1. YAlO3 [P63cm], (21-30) surface: r²SCAN surface energy σ 0.98 J m⁻²
2. AcIn3(20-21) surface [P6_3/mmc, hexagonal]: r²SCAN+rVV10 surface energy σ 0.91 J m⁻²
3. La2ScAlO6(112) surface [P2_1/c, monoclinic]: r²SCAN surface energy σ 1.31 J m⁻²
4. GdNbO3(221) surface [Pca2_1, orthorhombic]: r²SCAN (remark: may be polar) surface energy σ 1.64 J m⁻²